With r2SCAN, we obtain for a P<sub>Fe</sub> center in LiLa<sub>2</sub>FeO<sub>6</sub> (No. 148) (site fraction 1/4) (remark: not the ground state) a substitutional energy of -3.41 eV.

Calculations on a Bi<sub>Sn</sub> center in AuSnAs (No. 156) (site fraction 1/9) with r2SCAN+D3(BJ)-ATM yield a substitutional energy of 0.32 eV.

With r2SCAN, we obtain for a Li<sub>Au</sub> center in Pd<sub>5</sub>AuIn<sub>4</sub> (No. 123) (site fraction 1/4) a substitutional energy of -0.70 eV.

With r2SCAN, we obtain for a Sn<sub>Hf</sub> center in cotunnite hafnia (No. 62) (site fraction 1/8) (remark: doubtful) a substitutional energy of 6.51 eV.